DFT results

Calculations on a V_O–H pair near the Al2O3/GaN(0001) heterointerface (1.1 Å inside the a-Al2O3 layer, measured from interface 1 with the Ga-face (0001) of GaN) with r²SCAN (remark: one site in one model; includes a wider rearrangement of the stack; a lower structure may be missing; the passivant doesn't stay bonded at the defect; not checked against measurements) yield a H dissociation energy to an interstitial site 5.1 Å into a-Al2O3, EF at the GaN VBM (positive if bound) of -1.36 eV.